DFT results

1. monoclinic Pb4SSe2Te (P2/m): r2SCAN meta-GGA lattice constant a 7.620 Å, unit-cell edge length b 4.400 Å, lattice parameter c 7.626 Å
2. orthorhombic intermetallic Sc5Bi (Cmmm): r2SCAN meta-GGA lattice constant a 4.452 Å, unit-cell edge length b 14.40 Å, lattice parameter c 4.539 Å, mass per unit volume 4.951 g cm⁻³, average nearest-neighbor distance 3.161 Å, minimum nearest-neighbour distance 3.122 Å